Simulation summary

threefold-coordinated C atom with one dangling bond and three Si neighbours, near the interface between SiO<sub>2</sub> and the polar (0001) and (000-1) faces of 4H-SiC (model no. 3), 0.8 Å into the 4H-SiC from interface 2, the C face, (000-1), of 4H-SiC against SiO2, total charge +1, reaction: C-H + H on an anion → bare C + H2 by HSE06 + transition-state theory with a kT/h prefactor (remark: one path at one site in one model; an end point may not be fully relaxed; this method missed its lab check) => log10 of the zero-point-energy-corrected forward reaction frequency in Hz (s⁻¹) at 125 °C -15.6, log10 of the zero-point-energy-corrected forward reaction frequency in Hz (s⁻¹) at 400 °C -3.7